HSE06 predicts that the Oᵢ⁰ defect in rhombohedral InSc₆N₇ (space group R3̄) (28-atom cell, from the pure elements) (remark: doubtful: it includes the strain energy of another functional's geometry) has a defect formation enthalpy ΔH_f of 1.05 eV. vdW-DF3-opt2 gives the Bᵢ⁰ defect in tetragonal Pd₂Ca₃ (space group P4/mbm) (30-atom cell, Ca-rich) (remark: doubtful: it includes the strain energy of another functional's geometry) a defect formation enthalpy ΔH_f of 1.34 eV. r²SCAN+rVV10 predicts that a neutral Ni vacancy in Sc2NiAl (space group Pmm2) (32-atom cell, from the pure elements) has a defect formation enthalpy ΔH_f of 1.61 eV. PET-MAD-S 1.6 (machine-learned potential) gives the V_{Se}⁰ defect (next to 3 Ag, 1 As and 2 Sn) in triclinic SnAg₂AsSe₄ (space group P1) (32-atom cell, from the pure elements) a defect formation enthalpy ΔH_f of 0.71 eV.